Calculated properties

hybrid DFT (HSE06) run on tetragonal Na2BeGeSe4 (#82), neutral vacant Na site (Va_Na) (site 2 of 2), 32-atom supercell finished: computed widest gap in the density of states around EF = 2.804 eV, computed energy separation between the highest filled and lowest empty states = 0.000 eV
hybrid DFT (HSE06) run on tetragonal GeSi7 (#115) finished: computed widest gap in the density of states around EF = 1.106 eV, computed energy separation between the highest filled and lowest empty states = 1.106 eV